Simulation summary

## PbCd5S6 in Pm, P substituting for S (site 1 of 6), 1 in 12
DFT (r2SCAN) results
cell length a: 7.326 Å
unit-cell parameter b: 4.224 Å
c-axis lattice parameter: 10.39 Å
average distance from the dopant site to its 4 nearest neighbors: 2.478 Å
ΔV/V (per-atom volumes): 1.535 %

## γ-GaSe in R3m, Li substituting for Se (site 2 of 2), 1 in 14
r²SCAN+D3(BJ) results
cell length a: 3.714 Å
c-axis lattice parameter: 23.93 Å
average distance from the dopant site to its 3 nearest neighbors: 2.798 Å
ΔV/V (per-atom volumes): -2.886 %

## Co5V in Cmmm
DFT (PBEsol) results
remark: doubtful
cell length a: 3.469 Å
unit-cell parameter b: 10.49 Å
c-axis lattice parameter: 3.468 Å
density ρ: 9.098 g/cc
⟨d_NN⟩: 2.433 Å
minimum nearest-neighbour distance: 2.419 Å

## K5HBr4 in I4/mmm
DFT (r2SCAN) results
cell length a: 4.617 Å
c-axis lattice parameter: 32.24 Å
density ρ: 2.494 g/cc
⟨d_NN⟩: 3.154 Å
minimum nearest-neighbour distance: 2.989 Å

## Nb4C2SiGe in P-6m2, N at the C position (N_{C}), 1 out of 8
DFT (r2SCAN) results
cell length a: 3.247 Å
c-axis lattice parameter: 12.37 Å
average distance from the dopant site to its 6 nearest neighbors: 2.206 Å
ΔV/V (per-atom volumes): -0.139 %

## SnHgBaS4 in Ama2, Bi at the Sn position (Bi_{Sn}), 1 out of 4
DFT (r2SCAN) results
cell length a: 10.99 Å
unit-cell parameter b: 10.96 Å
c-axis lattice parameter: 6.722 Å
average distance from the dopant site to its 4 nearest neighbors: 2.590 Å
ΔV/V (per-atom volumes): 0.949 %

## In2Rh3Ti in P4/mmm, Hf at the Ti position (Hf_{Ti}), 1 out of 4
DFT (r2SCAN) results
cell length a: 3.124 Å
c-axis lattice parameter: 9.974 Å
average distance from the dopant site to its 8 nearest neighbors: 2.691 Å
ΔV/V (per-atom volumes): 1.293 %

## rhombohedral FeBiO3 in R3c, K at the Bi position (K_{Bi}), 1 out of 8
DFT (r2SCAN) results
cell length a: 5.543 Å
c-axis lattice parameter: 13.88 Å
average distance from the dopant site to its 6 nearest neighbors: 2.703 Å
ΔV/V (per-atom volumes): -1.169 %